Simulation summary

Crystal	Case	Functional	Remark	Result
bare Si(100), with buckled dimers (p(2×2))	N atom (bonded to H and 2 C, and to Si of the surface) of intact adsorbed HNEtMe, coverage 0.85 per nm²	r2SCAN+rVV10	-	bond distance R(N–H) 1.03 Å; shortest N-C bond distance 1.49 Å; max. N-C bond distance 1.50 Å; adsorbate–surface N–Si bond length 1.94 Å; vertical distance above the highest heavy atom of the adsorbate-free surface 1.4 Å
clean Ru(0001)	N atom (bonded to 2 H and C, and to Ru of the surface) of intact adsorbed aniline, at a coverage of 0.99/nm²	r2SCAN+rVV10	-	bond distance R(N–H) 1.01 Å; bond distance R(N–C) 1.41 Å; adsorbate–surface N–Ru bond length 2.21 Å; vertical distance above the highest heavy atom of the adsorbate-free surface 2.2 Å
amorphous Si3N4 (NH2: 4.3 nm⁻², NH: 4.3 nm⁻²)	N atom (bonded to H and 2 C, and to Si of the surface; donating an H bond to N) of intact adsorbed HNMe2, at a coverage of 0.86/nm²	r2SCAN+rVV10	one small patch, and a learned potential made the glass; the surface is metastable, as it has a lower form	bond distance R(N–H) 1.03 Å; bond distance R(N–C) 1.47 Å; adsorbate–surface N–Si bond length 2.12 Å; H···N distance as donor D in D–H···N 1.99 Å; vertical distance above the highest heavy atom of the adsorbate-free surface 0.0 Å
amorphous SiO2 with 4.1 OH per nm²	N atom (in a molecule with no bond to the surface; bonded to H and 2 C) of intact adsorbed imidazole, coverage 0.69 per nm²	r2SCAN+rVV10	one small patch, and a learned potential made the glass; the surface is metastable, as it has a lower form	bond distance R(N–H) 1.01 Å; shortest N-C bond distance 1.35 Å; max. N-C bond distance 1.37 Å; vertical distance above the highest heavy atom of the adsorbate-free surface -0.7 Å
clean Cu(111)	N atom (bonded to H, N and C, and to Cu of the surface) of intact adsorbed MeNHNH2, at a coverage of 1.14/nm²	r2SCAN+rVV10	-	bond distance R(N–H) 1.02 Å; d_N-N 1.45 Å; bond distance R(N–C) 1.46 Å; adsorbate–surface N–Cu bond length 2.13 Å; vertical distance above the highest heavy atom of the adsorbate-free surface 2.1 Å